[In(C<sub>3</sub>H<sub>4</sub>N<sub>2</sub>)<sub>2</sub>(H<sub>2</sub>O)<sub>4</sub>]³⁺ dissolved in water, octahedral, singlet, ligand bound by 2 ring N, protonated at ring N ×2; ligand, in any protonation state: pyrazole
functional: B3LYP-D4/C-PCM with no outer waters
shortest bond length from In to the ligand's ring N: 2.183 Å
longest bond length from In to the ligand's ring N: 2.189 Å
shortest In–O(aqua) bond length: 2.216 Å
longest In–O(H2O) bond: 2.244 Å